Computed values

SnZrS4, 2D sheet, +1% in-plane uniaxial strain perpendicular to the shortest lattice vector by MACE-MPA-0 (machine-learned potential) → lowest optical-branch frequency at the BZ center (negative for an imaginary mode) 49.31 cm-1
Co3Sr2Ba2F14 (P-62m, No. 189) by PBE+U → magnetic moment per atom 0.14 μB/atom
RbSO2F (P21/m, No. 11), (001) biaxial strain, ε∥ = +2%, ε⊥ = 0 by mBJ (remark: doubtful) → electron effective mass 2.10 m0
rock-salt TiN (Fm-3m), +0.75% uniaxial strain along [111] by PBEsol → a 4.209 Å, crystallographic density Dx 5.511 g/cm3, nearest-neighbor distance averaged over all atoms 2.105 Å, shortest Ti–neighbor distance in the first coordination shell 2.105 Å, largest Ti–ligand distance in the first coordination shell 2.105 Å, mean transverse strain ε_trans -0.192 %; vs lab value: unstrained TiN (Fm-3m): density = 5.43 g/cm³ (theoretical (fully dense) value); unstrained TiN (fcc, Fm-3m): a = 4.24 Å (bulk)
C (R-3m, No. 166), biaxially strained by +2% in the (0001) plane by LDA → strain energy 26.38 meV per atom, average in-plane stress (tensile positive) 22.88 GPa
Co7Fe9 (Pm-3m, No. 221), uniaxial ε_[110] = -2.4%, ε⊥ = 0 by MACE-MPA-0 (machine-learned potential) → strain energy 8.284 meV per atom, applied uniaxial stress (σ > 0 for tension) -9.607 GPa
PbGeAs2, 2D sheet by PBE+D3(BJ) (remark: doubtful) → E_vac − E_VBM 3.93 eV
ScInCu2O4 (C2/m, No. 12) by MACE-MPA-0 (machine-learned potential) → average volume per atom 13.8 Å3/atom